{"compound": "Rb₂OsF₈", "space_group": "Imm2, orthorhombic", "system": "189Os Mössbauer spectrum", "method": "r2SCAN", "isomer shift δ at the Os site referred to the iridium-189 source [mm/s]": -0.13}
{"compound": "AgTeO₂F", "space_group": "P2₁/m, monoclinic", "method": "r2SCAN+rVV10", "formation energy from the elements [eV/atom]": -1.05}
{"compound": "BaSn", "space_group": "Cmcm, orthorhombic", "method": "r2SCAN", "elastic stiffness constant C44 [GPa]": 12.3, "elastic stiffness constant C55 [GPa]": 32.8, "elastic stiffness constant C66 [GPa]": 12.8}
{"compound": "BaSr₇Mo₈O₂₄", "space_group": "P2, monoclinic", "method": "r2SCAN+U", "energy offset ΔE to the next same-spin valence band [eV]": 0.01}
{"compound": "Zr2TiNi4Sb4", "space_group": "Pm", "method": "r2SCAN", "⟨V_Bader⟩(Zr) [Å³]": 14.5, "⟨V_Bader⟩(Ti) [Å³]": 11.3, "⟨V_Bader⟩(Ni) [Å³]": 14.8, "⟨V_Bader⟩(Sb) [Å³]": 25.3}
{"compound": "LaPt₂Al₃", "space_group": "C2/m, monoclinic", "method": "r2SCAN", "average Bader charge of La [e]": 1.59, "average Bader charge of Pt [e]": -3.28, "average Bader charge of Al [e]": 1.66}
{"compound": "NiFeSnO4", "space_group": "Imma", "method": "r2SCAN+U", "nickel 3d occupation number per atom": 8.2, "band center ε_3d − E_VBM of occupied Ni states [eV]": -3.44, "iron 3d occupation number per atom": 6.2, "band center ε_3d − E_VBM of occupied Fe states [eV]": -3.44, "tin 5s occupation number per atom": 0.7, "band center ε_5s − E_VBM of occupied Sn states [eV]": -7.94}
{"compound": "K₄U₃NpO₁₂", "space_group": "Im3̄m, cubic", "method": "r2SCAN+U", "volume [Å³ per atom]": 15.9}
{"compound": "Sc₆Ge₂SiS₃", "space_group": "C2/m, monoclinic", "method": "r2SCAN", "rigidity modulus [GPa]": 50.5, "Young's modulus [GPa]": 127, "negative ratio of transverse to axial strain": 0.25, "density [g/cc]": 3.85, "bulk modulus B [GPa]": 85.4, "universal anisotropy index (5G_V/GR + KV/KR − 6)": 0.77}
{"compound": "Ti₂Nb₄Ge₃C₃", "space_group": "C2/c, monoclinic", "method": "r2SCAN", "⟨V_Bader⟩(Ti) [Å³]": 9.2, "⟨V_Bader⟩(Nb) [Å³]": 13.1, "⟨V_Bader⟩(Ge) [Å³]": 20.3, "⟨V_Bader⟩(C) [Å³]": 12.0}
{"compound": "Pt6ZnSb", "space_group": "P4/mmm", "method": "r2SCAN", "first-neighbor distance r(Pt–Pt) [Å]": 2.75, "nearest-neighbour bond length d(Pt–Zn) [Å]": 2.75, "nearest-neighbour bond length d(Pt–Sb) [Å]": 2.80}
{"compound": "Rb₃Ca₂PbF₉", "space_group": "P3̄m1, trigonal", "method": "r2SCAN shifted to the HSE06 gap with spin–orbit coupling", "n∞": 1.51, "ion-clamped dielectric constant": 2.29, "n(589 nm)": 1.53, "long-wavelength refractive-index anisotropy": 0.001, "birefringence (λ = 589 nm)": 0.000, "reciprocal dispersive power": 49}
{"compound": "BiScIn₂S₆", "space_group": "P2₁/m, monoclinic", "method": "r2SCAN+rVV10", "∂Eg/∂p [meV/GPa]": -52.3, "calculated slope of Eg versus the natural logarithm of volume [eV]": 1.88, "calculated volume deformation potential of the minimum direct band gap [eV]": -2.70, "bulk modulus B [GPa]": 36.0}
{"compound": "CsTlI₂", "space_group": "P4/mmm, tetragonal", "method": "r2SCAN+rVV10", "ΔE(VB1–VB2) [eV]": 0.16}
{"compound": "L12 Mg₃In", "method": "r2SCAN", "volume-normalized absorption cross section of a small nanosphere in water (400–700 nm) [μm²/μm³]": 7.5, "volume-normalized absorption cross section of a small nanosphere in water (700–1350 nm) [μm²/μm³]": 1.7}
{"compound": "MgZr₂C", "space_group": "R3̄m, rhombohedral", "method": "r2SCAN", "zirconium 4d occupation number per atom": 3.0, "Zr 4d-band center vs. EF (occupied states) [eV]": -2.24, "carbon 2p occupation number per atom": 3.3, "C 2p-band center vs. EF (occupied states) [eV]": -3.37}